DFT results

formula  symmetry  system  functional  result
Ca2Co2CuO5  Amm2  -1% biaxial strain in the (001) plane  r2SCAN meta-GGA  largest single-site spin moment (m_max) 2.338 μ_B; total energy per atom referenced to zero strain 1.896 meV atom⁻¹; mean biaxial stress (tension positive) -2.328 GPa
RhCuF6  C2/m  C2/m atomic arrangement with 33% mixed pairs  HSE06 hybrid DFT  largest single-site spin moment (m_max) 1.290 μ_B
MgCrF5  C2/c  -  vdW-DF-C09  largest single-site spin moment (m_max) 2.716 μ_B
Na2CaMnP2O8  P-3m1  -  HLE16  largest single-site spin moment (m_max) 4.690 μ_B